{"compound": "ordered Hf0.5Zr0.5O2", "space_group": "Pc", "system": "W incorporated on the Hf sublattice complexed with Mg incorporated on the Hf sublattice (WHf–MgHf), polar orthorhombic phase, Hf and Zr in alternate (001) planes, charge -2, spin 1, about C1 symmetry, nucleus: Zr with 7 O at 2.03 to 2.26 Å, 3.4 Å from the atom with the most spin", "method": "r2SCAN on HSE06 geometries", "remark": "not checked against measurements", "C_Q(⁹¹Zr) [MHz]": -19.9}
{"compound": "monoclinic hafnium oxide", "system": "Zr incorporated on the Hf sublattice complexed with S incorporated on the O sublattice (ZrHf–SO), charge -1, spin 1/2, on the O site with 3 Hf at a mean 2.08 Å, about C1 symmetry, nucleus: Zr with 6 O at 2.18 to 2.28 Å and 1 S at 2.40 Å, part of the defect and with the most spin", "method": "r2SCAN on HSE06 geometries", "remark": "not checked against measurements", "C_Q(⁹¹Zr) [MHz]": 24.6}
{"compound": "monoclinic zirconia", "system": "Cl incorporated on the O sublattice complexed with Al incorporated on the Zr sublattice (ClO–AlZr), charge +1, spin 1/2, on the O site with 3 Zr at a mean 2.09 Å, about C1 symmetry, nucleus: Zr with 7 O at 2.01 to 2.41 Å, 2.17 Å from the atom with the most spin", "method": "hybrid DFT (HSE06)", "remark": "this charge is never the stable one", "C_Q(⁹¹Zr) [MHz]": -31.5, "quadrupolar asymmetry parameter η_Q": 0.36, "Voronoi spin population of the atom [electrons]": -0.013, "integrated s spin density inside the atomic PAW sphere [electrons]": -0.003, "local p-channel spin population (PAW-sphere projection) [electrons]": -0.001, "integrated d spin density inside the atomic PAW sphere [electrons]": -0.009}